Task: estimate the r2SCAN+D4 result for SiAs4Te7 (space group P-3m1).
Answer: net magnetic moment μ 0.0 μB/atom